{"formula": "orthorhombic Ge4HfTi2Zr", "sg": "Pmm2", "case": "superlattice with 1/1 periodicity", "xc": "WC", "computed bandgap [eV]": 0.00}
{"formula": "monoclinic AlGa2InP4", "sg": "Pm", "xc": "HSE06@PBE", "computed bandgap [eV]": 2.02}
{"formula": "InGaTe2", "case": "sheet, two layers, parallel, Te over a hollow", "xc": "r2SCAN+D3(BJ)", "binding energy per unit area between the two layers [J m⁻²]": 0.235}
{"formula": "WGeSi", "sg": "Cmmm", "xc": "WC", "computed bandgap [eV]": 0.00}
{"formula": "HfSSe", "case": "sheet, two layers, parallel, S over Se", "xc": "PBE+D3(BJ)", "binding energy per unit area between the two layers [J m⁻²]": 0.269}
{"formula": "ordered GaTe0.5Se0.5", "case": "ultrathin sheet, parallel bilayer, Te-on-Se stacking", "xc": "DFT-LDA", "remark": "doubtful", "E_vac − E_VBM [eV]": 5.56}
{"formula": "CSSiSn", "case": "ultrathin sheet, 2L, θ = 180°, Sn atop Sn", "xc": "HSE03", "remark": "doubtful", "E_vac − E_VBM [eV]": 3.59}
{"formula": "tetragonal Al4Cu2NbTi", "sg": "P-4m2", "xc": "PET-OMAD-S (machine-learned potential)", "C44 [GPa]": 52.06, "maximum phonon frequency at Γ (simulation cell) [cm⁻¹]": 367.2}
{"formula": "HfSTe", "case": "ultrathin sheet, parallel bilayer, Te-on-Hf stacking", "xc": "PBE+D3(BJ)", "remark": "doubtful", "electron work function [eV]": 4.85}
{"formula": "rhombohedral LiNaNbO6Ta", "sg": "R3", "case": "superlattice with 1/1 periodicity", "xc": "r²SCAN", "effective mass of electrons [m_e]": 1.31}
{"formula": "trigonal Al2GaInN4", "sg": "P3m1", "case": "superlattice with 2/2 periodicity", "xc": "GGA-PBEsol", "volume [Å3/atom]": 11.9}
{"formula": "molybdenum disulfide", "case": "ultrathin sheet", "xc": "MS2", "remark": "doubtful: it includes the strain energy of another functional's geometry", "ΔEf [eV/atom]": -0.89}